Calculated properties

crystal  symmetry  theory  density of states at the Fermi level [per eV per atom]
Ba2AuBi3  Pmm2  r2SCAN+rVV10  0.38
Zn3Ga2Al  P63/mmc  r²SCAN  0.33
AgZn5Al  C2/c  r²SCAN  0.21
LaRhSb2  P4/nmm  r2SCAN+rVV10  0.60
Ti6Ge2Si  P-62m  r²SCAN  0.47
ScPdGa  Pnma  r²SCAN  0.45
Cs2Cu5Se4  Cmcm  r²SCAN  0.37
V6WRe  P4/mmm  r²SCAN  1.12
Sc8CO3N4  R-3m  r²SCAN  0.17
LaOTeS2  P4/nmm  r²SCAN  0.15
Hf4Ti2Al3C3  C2/c  r²SCAN  0.31
double perovskite Ca2CrReO6  -  r2SCAN+U  0.13
CaPtGeSi  Cmcm  r²SCAN  0.35
Ni2Pt  C2/m  r²SCAN  1.01
Sr3Ag7Al2  R-3m  r²SCAN  0.47
Ta5NbRu6  Immm  r²SCAN  0.63
NbWMoMn  F-43m  r²SCAN  0.31
BaCa2Pd2  C2/m  r²SCAN  0.49
ScAu  P21/m  r²SCAN  0.70
Sr2NiPtZn6  Fm-3m  r²SCAN  0.31
La2Pt4AlGe3  P-4m2  r²SCAN  0.52
Ti3S4  P63/m  r²SCAN  0.27
MnRhPdZn  F-43m  r²SCAN  0.26
LaYMgGa  F-43m  r²SCAN  0.66